At the r2SCAN+rVV10 level, the band of the O-H stretch of weakly hydrogen-bonded OH bonded to Si (4 modes per cell) at the reacting site before the step O-MoOCl3* + NH3 → O-MoOCl2(NH2)* + HCl (earlier: MoOCl4 binds at O-H and loses Cl as HCl) on (101)-oriented alpha-cristobalite SiO$_{2}$ with 4.9 Q3 Si-OH surface sites per nm² (1.6 nm² cell) (remark: such values missed their lab check in r2SCAN+rVV10) shows a harmonic vibrational frequency (intensity-weighted average) of 3749 1/cm and a harmonic wavenumber with deuterium substituted for hydrogen of 2731 1/cm.

At the HSE06-D3(BJ) level, the band of the skeletal bend at CH bonded to two C and Ru (mixed with the bend of CH bonded to two C and Ru; skeletal bend at Ru bonded to five C and N; the higher in wavenumber of 2 such; 2 modes per cell) at the reacting site after the step N-H* + RuCp2 → N-Ru(C5H5)* + CpH on β-Si3N4(0001) with 6.0 NH2 and 6.0 NH per nm² (1.5 nm² cell) (remark: such values missed their lab check in r2SCAN+rVV10; the product may have lower forms) shows a harmonic vibrational frequency (intensity-weighted average) of 829 1/cm.

According to GGA-PBEsol, the band of the rock of CH3 bonded to Si (mixed with the antisymmetric Si-C stretch of CH3 bonded to Si; the lower in wavenumber of 2 such; 2 modes per cell) at the reacting site after the step Si-H* + SiMe3(NMe2) → Si-SiMe3* + HNMe2 on H–Si(111) (one Si–H bond per surface Si) (1.2 nm² cell) (remark: the product may have lower forms) has a harmonic vibrational frequency (intensity-weighted average) of 725 1/cm.

At the GGA-PBEsol level, the band of the bend of OH bonded to two Al (2 modes per cell) at the reacting site after the step O-H* + O-SiMe2(NMe2)* → (O)2SiMe2* + HNMe2 (earlier: SiMe2(NMe2)2 binds at O-H and loses NMe2 as HNMe2) on hydroxylated α-Al$_{2}$O$_{3}$(0001) (15.3 bridging OH/nm²) (1.4 nm² cell) (remark: such values missed their lab check in r2SCAN+rVV10; the product may have lower forms; less sure, as it couples to atoms that were held) shows a harmonic vibrational frequency (intensity-weighted average) of 769 1/cm.

According to r2SCAN+rVV10, the band of the symmetric stretch of H bonded to Mo and Si (mixed with the antisymmetric stretch of H bonded to Mo and Si; one mode per cell) at the reacting site before the step SiH2* → SiH* + H* (earlier: SiH4 dissociates at its bond to H, then the fragment gives H to the face) on clean Mo(110) surface (1.1 nm² cell) (remark: such values missed their lab check in r2SCAN+rVV10) has a harm. freq. of 1568 1/cm and a harmonic wavenumber with deuterium substituted for hydrogen of 1114 1/cm.

According to r2SCAN+rVV10, the band of the antisymmetric Si-O stretch of O bonded to Ga and Si (mixed with the Ga-O stretch of O bonded to Ga and Si; one mode per cell) at the reacting site after the step O-H* + O-SiH2(NHtBu)* → (O)2SiH2* + tBuNH2 (earlier: SiH2(NHtBu)2 binds at O-H and loses NHtBu as tBuNH2) on amorphous InGaZnO4 with 6.9 OH per nm² (1.2 nm² cell) (remark: such values missed their lab check in r2SCAN+rVV10; one small patch, and a learned potential made the glass; the product may have lower forms) has a harm. freq. of 979 1/cm and a harmonic wavenumber with deuterium substituted for hydrogen of 968 1/cm.

At the rev-vdW-DF2 level, the band of the Hf-O stretch of OH bonded to Hf (one mode per cell) at the reacting site before the step O-H* + SiCl4 → O-SiCl3* + HCl on hydroxylated m-HfO$_{2}$(-111) (2.3 terminal OH and 2.3 μ-OH per nm²) (1.3 nm² cell) (remark: such values missed their lab check in r2SCAN+rVV10; less sure, as it couples to atoms that were held) shows a harm. freq. of 517 1/cm.

According to GGA-PBEsol, the band of the W-Cl stretch of Cl bonded to Ru and W (one mode per cell) at the reacting site after the step WCl4* → WCl3* + Cl* (earlier: WCl5 dissociates at its bond to Cl) on clean Ru(0001) surface (1.0 nm² cell) (remark: such values missed their lab check in r2SCAN+rVV10; the product may have lower forms) has a harm. freq. of 321 1/cm.

According to r²SCAN, Si-site B neighboring a vacancy on the C sublattice in 4H-carborundum (4H polytype, charge 0, Cs symmetry, local vibrational mode: the 2nd highest of 2, mostly of atoms other than the defect's B, in a phonon gap) (remark: its lab check passed, but had no case like this) has a harm. freq. of 706 1/cm, an ω$_{harm}$ (defect B: ¹¹B → ¹⁰B) of 707 1/cm and a harmonic wavenumber for ¹²C → ¹³C isotopic substitution at a site 1.65 Å from the B atom of the defect of 699 1/cm.

According to RPBE at r2SCAN's lattice, N-site S neighboring an interstitial F atom in gallium(III) nitride (GaN) (charge 0, Cs symmetry, local vibrational mode: the highest of 7, mostly of atoms other than the defect's F) has a harm. freq. of 778 1/cm.

At the HSE level, S on Ge's site next to interstitial O in diamond-cubic Ge [Fd-3m] (at the measured lattice, charge +2, Cs symmetry, local vibrational mode: the 2nd highest of 3) shows a harmonic wavenumber for a supercell of 64 lattice sites with single-k-point sampling of 443 1/cm.

According to r²SCAN, Al-site B neighboring a vacancy on the N sublattice in aluminium nitride (AlN) (charge +1, Cs symmetry, local vibrational mode: the 2nd highest of 2) (remark: may lie within the host's longitudinal optical band) has a harm. freq. of 947 1/cm and an ω$_{harm}$ (defect B: ¹¹B → ¹⁰B) of 974 1/cm.

According to rev-vdW-DF2, the band of the scissor of CH2 bonded to two C (the lower in wavenumber of 2 such; one mode per cell) at the reacting site after the step Ru(EtCp)2 → C14H17Ru* + H* (Ru(EtCp)2 dissociates at a C-H bond of an ethyl's CH3) on p(2×2)-O on Ir(111) at a quarter monolayer in fcc hollows (1.0 nm² cell) (remark: such values missed their lab check in r2SCAN+rVV10; the product may have lower forms) has a harm. freq. of 1347 1/cm.

At the r²SCAN level, Se-site O neighboring Se-site P in 2H-tungsten(IV) selenide (2H polytype, at the measured lattice, charge -1, C3v symmetry, local vibrational mode: the highest of 5) shows a harm. freq. of 552 1/cm and a harmonic vibrational frequency with ¹⁸O substituted for ¹⁶O at the defect O atom of 524 1/cm.

According to r²SCAN, an interstitial O atom neighboring an interstitial O atom in zincblende SiGe [F-43m] (an ordered alloy, charge 0, Cs symmetry, local vibrational mode: the 7th highest of 7, in a phonon gap) (remark: its lab check passed, but had no case like this) has a harm. freq. of 266 1/cm and a harmonic vibrational wavenumber after ¹⁶O → ¹⁸O substitution of both defect O atoms of 261 1/cm.

At the r²SCAN level, P-site N neighboring a vacancy on the In sublattice in indium(III) phosphide (InP) (charge -3, C3v symmetry, local vibrational mode: the highest of 2, 2-fold degenerate) shows a harm. freq. of 578 1/cm, a harmonic wavenumber for a supercell of 64 lattice sites with single-k-point sampling of 580 1/cm and a ν̃_harm (¹⁴N → ¹⁵N at the defect's N) of 559 1/cm.